First-principles data

## Sc2CrC2 [C2/m]
PBEsol results
electronic DOS in a window of about ±0.2 eV centered on the Fermi energy: 0.629 states/eV per atom
arithmetic mean of the Voigt and Reuss shear moduli: 82.92 GPa
Hill-averaged Young's modulus: 207.7 GPa
Poisson's ratio (Hill): 0.253
aggregate compressional wave velocity V_P: 7.684 km/s
polycrystalline transverse sound velocity: 4.421 km/s

## CrZrCN [R3m], (11-20) surface, 6.3 Å film
HSE06 results
remark: not the ground state
electronic DOS in a window of about ±0.2 eV centered on the Fermi energy: 0.282 states/eV per atom
spin polarization around the Fermi energy: 2.00 %
maximum local spin moment: 2.113 Bohr magnetons

## NbTa₆ [R-3], (10-10) slab, film thickness 10.6 Å
r²SCAN results
electronic DOS in a window of about ±0.2 eV centered on the Fermi energy: 1.189 states/eV per atom

## ZnAl3 [P4/mmm]
rMS-RPBEl results
electronic DOS in a window of about ±0.2 eV centered on the Fermi energy: 0.386 states/eV per atom

## MoGeO₂ [R-3m]
BLYP results
electronic DOS in a window of about ±0.2 eV centered on the Fermi energy: 0.338 states/eV per atom
⟨v_F⟩: 6.193 10⁵ m/s

## Cu₄Ti [Pnma], (0 0 1) slab, film thickness 6.4 Å
vdW-DF-cx results
electronic DOS in a window of about ±0.2 eV centered on the Fermi energy: 0.542 states/eV per atom

## LaRuIrP2 [P4/nmm], (100) surface, 8.4 Å film
r2SCAN+SOC results
electronic DOS in a window of about ±0.2 eV centered on the Fermi energy: 0.554 states/eV per atom

## AlIn₄Mg₅ [P4/mmm], (1 0 1) slab, film thickness 9.4 Å
r2SCAN+SOC results
remark: doubtful
electronic DOS in a window of about ±0.2 eV centered on the Fermi energy: 0.443 states/eV per atom

## NiCo₅Rh [R3m], (11-20) slab, film thickness 5.0 Å
r²SCAN results
electronic DOS in a window of about ±0.2 eV centered on the Fermi energy: 0.853 states/eV per atom
spin polarization around the Fermi energy: -56.93 %
maximum local spin moment: 2.136 Bohr magnetons

## PdCoSi₄ [R-3m]
GAM results
electronic DOS in a window of about ±0.2 eV centered on the Fermi energy: 0.177 states/eV per atom

## SnInCu₂ [Pmmn], (1 0 0) slab, film thickness 8.2 Å
r²SCAN results
remark: doubtful
electronic DOS in a window of about ±0.2 eV centered on the Fermi energy: 0.436 states/eV per atom

## PtPu₂ [Pnma], (0 1 0) slab, film thickness 8.2 Å
PBEsol results
electronic DOS in a window of about ±0.2 eV centered on the Fermi energy: 4.909 states/eV per atom
spin polarization around the Fermi energy: 86.55 %
maximum local spin moment: 5.109 Bohr magnetons